Within r²SCAN+rVV10, the reaction Si2H6(g) → SiH3* + SiH3* (dissociative adsorption; SiH3 goes to the Al adatom and SiH3 to the Al rest atom) at an adatom and the nearest rest atom (bare Al and bare Al) on otherwise bare AlN(0001) with a 2x2 array of Al adatoms (1.00 nm² cell) (remark: the saddle may be that of another motion) is found to have a Si-Al distance at the transition state (a bond that the reaction forms, shorter of two) of 2.76 Å, a Si-Al distance at the transition state (a bond that the reaction forms, longer of two) of 3.24 Å and a Si-Si distance at the transition state (a bond that the reaction breaks) of 2.34 Å.